Task: estimate the harmonic transition-state theory on optB88-vdW//rev-vdW-DF2 result for the reaction RhCp(CO)2* → Rh(cyclo[CCHCHCHCH])(CO)2* + H* on Al/Rh-terminated RhAl(110) (remark: the same calculation in rev-vdW-DF2 missed its lab check on barriers).
Answer: decadic logarithm of the forward rate coefficient in s⁻¹ at 200 °C 4.8, decadic logarithm of the forward rate coefficient in s⁻¹ at 300 °C 6.2, decadic logarithm of the forward rate coefficient in s⁻¹ at 400 °C 7.2, log10(k_rev/s⁻¹) at 300 °C, per site at unit coverages 4.6 and base-10 logarithm of the reactive sticking coefficient at 300 °C 0.0

Q: What does harmonic transition-state theory on RPBE//rev-vdW-DF2 give for Al(N(CH3)2)F2* → AlF2* + N(CH3)2* on CoAl(110) (mixed Al/Co termination)?
A: The decadic logarithm of the forward rate coefficient in s⁻¹ at 200 °C is 4.4, the decadic logarithm of the forward rate coefficient in s⁻¹ at 300 °C is 5.8, the decadic logarithm of the forward rate coefficient in s⁻¹ at 400 °C is 6.9, the log10(k_rev/s⁻¹) at 300 °C, per site at unit coverages is 8.4 and the base-10 logarithm of the reactive sticking coefficient at 300 °C is -3.3.

Q: What does harmonic transition-state theory on rev-vdW-DF2 give for the decomposition of surface-bound SiH2Br2 to surface-bound SiHBr2 and hydrogen adatom on Mo(110) (remark: this method missed its lab check on barriers; it probably has a faster way to split; the saddle is mainly another motion than the bond's breaking; further bonds break past the saddle)?
A: The decadic logarithm of the forward rate coefficient in s⁻¹ at 200 °C is 12.3, the decadic logarithm of the forward rate coefficient in s⁻¹ at 300 °C is 12.4, the decadic logarithm of the forward rate coefficient in s⁻¹ at 400 °C is 12.5, the log10(k_rev/s⁻¹) at 300 °C, per site at unit coverages is 11.9 and the base-10 logarithm of the reactive sticking coefficient at 300 °C is 0.0.

Q: What does harmonic transition-state theory on optB88-vdW//rev-vdW-DF2 give for the elementary step *Al(CH3CH(CH2)CH3)Cl2 → *Al(CH3CH(CH2)CH3)Cl + *Cl on IrAl(110) (Al/Ir-terminated) (remark: the same calculation in rev-vdW-DF2 missed its lab check on barriers; the saddle has no imaginary mode on a rigid slab)?
A: The decadic logarithm of the forward rate coefficient in s⁻¹ at 200 °C is 8.8, the decadic logarithm of the forward rate coefficient in s⁻¹ at 300 °C is 9.5, the decadic logarithm of the forward rate coefficient in s⁻¹ at 400 °C is 10.0, the log10(k_rev/s⁻¹) at 300 °C, per site at unit coverages is 10.2 and the base-10 logarithm of the reactive sticking coefficient at 300 °C is 0.0.